{"compound": "FrCs3I4", "space_group": "Cmmm", "method": "PBEsol+SOC", "remark": "doubtful: it includes the strain energy of another functional's geometry", "formation energy per atom [eV per atom]": -1.66}
{"compound": "BaAu2As2", "space_group": "P21/m", "method": "PBEsol", "average volume per atom [Å³/atom]": 22.4}
{"compound": "BeZn2CdTe4", "space_group": "P-42m", "method": "r²SCAN", "lowest zone-center optical phonon frequency (negative if imaginary) [cm^-1]": 48.93, "one-third of the trace of the high-frequency dielectric tensor": 7.546, "n_∞ (orientational average)": 2.747}
{"compound": "rock-salt TiN", "system": "(111) in-plane biaxial strain of +2%", "method": "PET-MAD-S 1.6 (machine-learned potential)", "lowest zone-center optical phonon frequency (negative if imaginary) [cm^-1]": 511.2}